DFT results

Calculations on gas-phase MnH(CO)3⁺ production via e⁻ + MnH(CO)4 → MnH(CO)3⁺ + CO + 2e⁻ with ωB97M-V//ωB97X-D3(BJ) (remark: not checked against measurements; far from the other functionals; a ground state's spin is unsure) yield a thermochemical threshold at 0 K of 8.06 eV. Calculations on the gas-phase DEA reaction AlHF + e⁻ → AlH + F⁻ with B2GP-PLYP-D3(BJ)//ωB97X-D3(BJ) (remark: not checked against measurements) yield a thermochemical threshold at 0 K of 1.95 eV.